Compound  Symmetry  Case  Functional  Remark  Formation energy [eV per atom]
SrReF6  Fm-3m  -  r²SCAN  -  -3.06
TaSe2H  R3m  sheet, 1 layer  LAK  doubtful: it includes the strain energy of another functional's geometry  -0.73
monoclinic Ag₅La₂Zn₃  C2  -  PBEsol  -  -0.19
monoclinic Ag₅Cu  Cm  -  r²SCAN  -  0.06
trigonal CoCu₂Ni₃  P3m1  -  r²SCAN  -  0.01
tetragonal Ag₄Br₄S₃Sr₄Te  I4mm  -  PBEsol  -  -1.24
Zr2Ti2Si3GeTe4  Fmm2  -  PBEsol  -  -0.77
tetragonal Co₃Cu₂NiPt₂Ru₈  I4mm  -  SevenNet-l3i5 (machine-learned potential)  -  0.18